{"compound": "Ru", "space_group": "Fm-3m", "system": "shear plane (111), shear direction [1-10], remaining stresses zero", "method": "r2SCAN meta-GGA", "remark": "past the first instability in r2SCAN", "minimum eigenvalue of the acoustic tensor at 10.5% shear strain [GPa]": 123.8, "minimum eigenvalue of the acoustic tensor at 14% shear strain [GPa]": 106.2, "minimum eigenvalue of the acoustic tensor at 21% shear strain [GPa]": 14.5}
{"compound": "CuZn", "space_group": "Pm-3m", "system": "under uniaxial tension along [111], all other stress components relaxed", "method": "r2SCAN meta-GGA", "minimum eigenvalue of the acoustic tensor at 2.5% tensile strain [GPa]": 1.8}